Calculated properties

revPBE+D3 gives Cd₃F₂Br₂Cl₂ (Fmmm) (+1% [010] uniaxial strain) a strain-induced change in total energy of 0.301 meV atom⁻¹ and a σ (uniaxial, tension positive) of 0.309 GPa.